Calculated properties

Calculations on wurtzite AlN with Zn on 8.33% of the cation sites and Ti on 8.33% of the cation sites ((0001) film at -1% biaxial strain, one quasi-random Al40Zn4Ti4N48 cell, single domain) with DFT-r2SCAN (remark: the same calculation in r2SCAN+rVV10 missed its lab check) yield an effective piezoelectric coefficient d33,f of a clamped film along the film normal of 4.04 pm/V. With DFT-r2SCAN, we obtain for Hf₀.₅Zr₀.₅O₂:Sr (Pca2₁, 3.12% cation-site substitution, 1.56% of O sites vacant for charge balance) (single-domain (111) epitaxial film at +3% in-plane biaxial strain, single Zr₁₆Hf₁₅SrO₆₃ SQS, 1 ∥ long axis, 3 ∥ polarization defined relative to the fluorite phase) (remark: not checked against measurements; functionals disagree widely) an effective piezoelectric coefficient d33,f of a clamped film along the film normal of 2.27 pm/V. Calculations on calcium- and hafnium-codoped wurtzite AlN, with 16.7% and 16.7% of cation sites occupied, respectively ((0001)-oriented film at +3% biaxial strain, single Al₃₂Ca₈Hf₈N₄₈ special quasirandom structure, monodomain) with DFT-r2SCAN (remark: the same calculation in r2SCAN+rVV10 missed its lab check) yield an effective piezoelectric coefficient d33,f of a clamped film along the film normal of 13.88 pm/V. With DFT-r2SCAN, we obtain for vacancy-compensated 12.5 cation% La-doped HfO₂ in the polar Pca21 structure (3.12% of O sites vacant, dopants grouped on neighbouring cation sites) (fully relaxed (zero stress), Hf₂₈La₄O₆₂ supercell, single ferroelectric domain, Voigt axes 1 ∥ long lattice vector and 3 ∥ P counted from fluorite) (remark: not checked against measurements; the polar phase is strongly distorted; functionals disagree widely) a d33,f of a substrate-clamped film along the c axis of -2.25 pm/V. With DFT-PBEsol, we obtain for Hf₀.₅Zr₀.₅O₂:La (Pca2₁, 6.25% cation-site substitution, 1.56% of O sites vacant for charge balance) (single-domain (111) epitaxial film at +3% in-plane biaxial strain, single Hf₁₅Zr₁₅La₂O₆₃ SQS, 1 ∥ long axis, 3 ∥ polarization defined relative to the fluorite phase) (remark: not checked against measurements) an effective piezoelectric coefficient d33,f of a clamped film along the film normal of 1.95 pm/V. Calculations on the polar Pca2₁ phase of Hf₀.₅Zr₀.₅O₂ with 12.5 cat.% Al and 12.5 cat.% Ta (at zero stress, single quasirandom Hf₁₂Zr₁₂Al₄Ta₄O₆₄ supercell without domain walls, tensor axes: 1 long axis, 3 along P (P = 0 in fluorite)) with DFT (LDA) (remark: not checked against measurements; functionals disagree widely) yield a d33,f of a substrate-clamped film along the c axis of -3.88 pm/V. Calculations on polar orthorhombic (Pca21) ZrO2 with uncompensated vacancies on 3.12% of the O sites ((111) film at 0% biaxial strain, Zr32O62 cell, single domain, axis 1 the long one and 3 along the polarization as counted from fluorite) with DFT-r2SCAN (remark: not checked against measurements) yield an effective piezoelectric coefficient d33,f of a clamped film along the film normal of -2.22 pm/V. Calculations on ZrO₂:La (Pca2₁, 6.25% cation-site substitution, 1.56% of O sites vacant for charge balance) (single-domain (111) epitaxial film at 0% in-plane biaxial strain, single Zr₃₀La₂O₆₃ SQS, 1 ∥ long axis, 3 ∥ polarization defined relative to the fluorite phase) with DFT-PBEsol (remark: not checked against measurements) yield an effective piezoelectric coefficient d33,f of a clamped film along the film normal of -3.18 pm/V. With DFT (LDA), we obtain for Hf₀.₅Zr₀.₅O₂:Gd (Pca2₁, 6.25% cation-site substitution, 1.56% of O sites vacant for charge balance) (single-domain (111) epitaxial film at +2% in-plane biaxial strain, single Hf₁₅Zr₁₅Gd₂O₆₃ SQS, 1 ∥ long axis, 3 ∥ polarization defined relative to the fluorite phase) (remark: not checked against measurements) an effective piezoelectric coefficient d33,f of a clamped film along the film normal of 0.66 pm/V. With r²SCAN+rVV10, we obtain for calcium- and titanium-codoped wurtzite GaN, with 16.7% and 16.7% of cation sites occupied, respectively ((0001)-oriented film at +2% biaxial strain, single Ga₃₂Ca₈Ti₈N₄₈ special quasirandom structure, monodomain) (remark: this method missed its lab check) an effective piezoelectric coefficient d33,f of a clamped film along the film normal of 7.11 pm/V. With DFT-PBEsol, we obtain for Sn-doped polar orthorhombic HfO₂ (Pca2₁) with Sn on 6.25% of cation sites (single-domain (001) epitaxial film at -2% in-plane biaxial strain, single Hf₃₀Sn₂O₆₄ SQS, 1 ∥ long axis, 3 ∥ polarization defined relative to the fluorite phase) (remark: not checked against measurements) an effective piezoelectric coefficient d33,f of a clamped film along the film normal of -2.05 pm/V. With r²SCAN+rVV10, we obtain for wurtzite GaN with La on 16.7% of the cation sites ((0001) film at -2% biaxial strain, one quasi-random Ga40La8N48 cell, single domain) (remark: this method missed its lab check) an effective piezoelectric coefficient d33,f of a clamped film along the film normal of 2.05 pm/V.